Simulation summary

compound; space group; case; method; remark; result
InAl2As3; Cm; Cm order; HLE16; -; "E_onset (α = 10 μm⁻¹) 2.581 eV; reflectance (589 nm) 29.33 %; n at 589 nm 3.347; extinction coefficient k at 589 nm 0.218; n at 193 nm 1.416; extinction coefficient k at 193 nm 2.593"
SnSiO4; P312; P312 order with 88% unlike pairs; rigid-ion Morse (force field); doubtful; cell volume per atom 23 A^3/atom
Mn3Ge; Pm-3m; spins up-up-down; DFT (LDA); doubtful: it includes the strain energy of another functional's geometry; energy relative to the ferromagnetically initialized state 32.94 meV per Mn atom
Ga₂BPAs₂; Imm2, No. 44; +3% biaxial strain in (001), no Poisson relaxation; hybrid DFT (HSE06); -; computed band-gap energy 1.0 eV
Ca₄FeNi₂C₅; C2/m, No. 12; (001)-plane biaxial strain: +3%; MACE-MPA-0 (machine-learned potential); not the ground state; "total energy per atom referenced to zero strain 6.890 meV per atom; mean in-plane stress σ∥ (positive = tensile) 2.290 GPa"
Na₂ZrSeO₆; R3̄, No. 148; (0001)-plane biaxial strain: +1%; DFT (r2SCAN); -; computed band-gap energy 2.3 eV
Li₂AgAsSeS₃; Cm, No. 8; -; hybrid DFT (HSE06); -; "E_onset (α = 10 μm⁻¹) 2.693 eV; reflectance (589 nm) 22.73 %; n at 589 nm 2.822; extinction coefficient k at 589 nm 0.000; n at 193 nm 1.862; extinction coefficient k at 193 nm 1.175"
Zr2HfS2Se4; P3m1; -; r2SCAN+rVV10; -; cell volume per atom 25 A^3/atom
C₁₀H₁₈Br₂N₄Se₂Sn; P1̄, No. 2; -; GAM; doubtful; directional harmonic mean hole mass ⟨1/mh*⟩⁻¹ 2.666 m_0
SrPbW₂O₈; I4̄, No. 82; lattice parameters set to BaSrW₂O₈ values; TPSS; -; effective mass of electrons 1.36 m_0
Tl₂FeSnTe₄; I4̄2m, No. 121; -; DFT-PBEsol; -; net magnetization 0.0 μ_B/atom
NiCo2Ge2; Pmma; -; vdW-DF3-opt1; -; density of states N(E) averaged over approximately EF ± 0.2 eV 0.684 states/eV per atom
In₄BNP₄; R3m, No. 160; -3.6% strain along [0001], no Poisson relaxation; PET-OMat-S+D3(BJ) (machine-learned potential); -; "total energy per atom referenced to zero strain 15.78 meV per atom; stress along the uniaxial loading direction (positive for tension) -6.991 GPa"
HgPb₃Se₂Te₂; Cmmm, No. 65; -; MACE-MPA-0 (machine-learned potential); without LO-TO splitting; top zone-centre optical mode 123 1/cm
AlH3; R-3c; at 20 GPa; WC; -; effective mass of electrons 0.33 m_0
post-perovskite MgSiO₃; -; at 4.5 GPa; TASK; -; median photon energy hν for optical transitions 16.69 eV
C₁₄H₂₄Si₂; C2/m, No. 12; -; mTASK; doubtful; effective mass of electrons 3.71 m_0
AgZn₂GaO₄; Ama2, No. 40; -; DFT (r2SCAN); -; "theoretical density 6.075 g/cm³; average nearest-neighbor distance 1.940 angstrom; lattice parameter along the a axis 6.503 angstrom; b-axis length 6.560 angstrom; lattice constant c 9.544 angstrom"
ZrNbSi₂Bi₂; P4mm, No. 99; -; PET-OMAD-S (machine-learned potential); without LO-TO splitting; top zone-centre optical mode 333 1/cm
Ru₂Hf₂C₃; C2/m, No. 12; +2.25% strain along [001], no Poisson relaxation; SevenNet-l3i5 (machine-learned potential); -; "total energy per atom referenced to zero strain 4.864 meV per atom; stress along the uniaxial loading direction (positive for tension) 5.245 GPa"
Sc3Ga2Al3As8; Cmm2; -; PBEsol0; -; computed band-gap energy 2.0 eV
GeAsSe; Pnna, No. 52; -; revTPSS; doubtful; directional harmonic mean hole mass ⟨1/mh*⟩⁻¹ 0.725 m_0
BaPb₂Te₂Se; Immm, No. 71; -; RS-DDH; -; computed band-gap energy 1.6 eV
Ca₂AlTaO₆; Fm3̄m, No. 225; -; DFT-PBEsol; -; E_f -3.1 eV atom⁻¹